DFT results

We ran vdW-DF3-opt2 on Ba3Rh3Al2 (space group P-62m, No. 189) and found that its ρ is 5.90 g cm⁻³ and its DOS at E_F is 0.808 per eV per atom. We ran r2SCAN meta-GGA on SrYbHf2O6 (space group Pmn2_1, No. 31) and found that its mean atomic volume is 13.2 Å³ per atom.